Computed values

When Hg₂Zn₆SeSTe₆ (Cm, monoclinic) is calculated with DFT-HSE06 (remark: doubtful: two programs disagree under PBEsol), the calculated band-gap energy is 1.02 eV.

We ran rev-vdW-DF2 on C₅N₄ (R3c, rhombohedral) (at 3 GPa) and found that its calculated band-gap energy is 5.15 eV.

We ran DFT-HSE06 on CdIn₂SiO₆ (R3, rhombohedral) (R3 order with 38% unlike pairs) and found that its calculated band-gap energy is 2.62 eV.

We ran mTASK on MgHg₂Zn₂S₅ (C222₁, orthorhombic) and found that its calculated band-gap energy is 1.96 eV.

We ran BEEF-vdW on Hf4Mn (Ibam) (+0.5% biaxial strain in the (001) plane) and found that its calculated band-gap energy is 0.00 eV.

We ran GW (G₀W₀@r2SCAN) on an atomically thin sheet of WMoS₃Se and found that its calculated band-gap energy is 2.62 eV.

We ran DFT-HSE06 on AgH2OCl (Pmma) (-1% biaxial strain in the (001) plane) and found that its calculated band-gap energy is 2.95 eV.

We ran MS2 on ordered Hf₀.₅Ti₀.₅O₂ (Cmmm, orthorhombic) and found that its calculated band-gap energy is 2.58 eV. In experiments on Hf0.5Ti0.5O2 (orthorhombic, Pbcn), the optical gap is 3.42 eV (film, as deposited, indirect allowed transition, XPS Hf:Ti 0.48:0.52, optical absorption).